Simulation summary

a-InGaZnO<sub>4</sub> obtained at a quenching rate of 3 K ps⁻¹, Zn atom (neighbours O at 1.85, 1.90 and 2.02 Å; H at 1.66 Å; nearest metal Zn at 2.81 Å; 1.62 Å from the defect) at an O vacancy holding one H (charge -1; as H on metal; the missing O was bonded to 1 In, 1 Ga and 2 Zn; nearest metals Zn at 1.6 Å, Zn at 1.9 Å, Ga at 2.2 Å, In at 2.6 Å and Ga at 3.0 Å) by LAK on r2SCAN geometries (remark: such values missed their lab check; a learned potential made the glass; metals trap two of the electrons, and in HSE06 such forms are almost never as stable as charge +1) → quadrupole coupling C_Q of ⁶⁷Zn -27.4 MHz, field-gradient asymmetry η 0.28